At the r2SCAN+rVV10 level, anatase TiO2:Dy,F (1 Dy replacing Ti, 1 F replacing O, 16-formula-unit cell) (min-energy config. found, stress = 0, SG Pm) (remark: not checked against measurements) shows a smallest of the lattice parameters a, b and c of 3.779 angstrom, an intermediate lattice parameter of 3.802 angstrom, a max(a, b, c) of 9.767 angstrom, a V_f.u. of 35.08 Å³ and a maximum displacement from an ideal lattice site of 0.62 angstrom.